Computed values

Calculations on the (01-11) surface plane of platinum titanium oxide (Pt2TiO6) (No. 150) with r2SCAN+U (remark: may be polar) yield a surface energy of 1.55 J/m². Calculations on B2 AlCo with Meep, on r2SCAN yield a wire-grid extinction ratio at 248 nm of 42.0 dB and a wire-grid transmittance at 248 nm of 35 %. With HSE06, we obtain for GaGeSiP (R3m) (temperature: 300) a lattice thermal conductivity in its best direction at 300 K by the Boltzmann equation in HSE06 of 84.81 W/(m K), a mean lattice thermal conductivity with one isotope of each element at 300 K by the Boltzmann equation in HSE06 of 97.26 W/(m K), a share of the heat-carrying phonons' scattering that is by four-phonon collisions at 300 K by the Boltzmann equation in HSE06 of 10.4 %, a free path beyond which half of the heat is carried at 300 K by the Boltzmann equation in HSE06 of 585.6 nm, a lattice thermal conductivity along a at 300 K by the Boltzmann equation in HSE06 of 81.72 W/(m K) and a lattice thermal conductivity along b at 300 K by the Boltzmann equation in HSE06 of 81.72 W/(m K). With HSE06, with r2SCAN's spin-orbit correction, we obtain for SnGeSe4 (I-4) (wavelength: 470, thickness: 500, diameter: 20, bias: 1.2, gap: HSE06, bands: semilocal) a calculated band gap in the photodiode of 2.15 eV.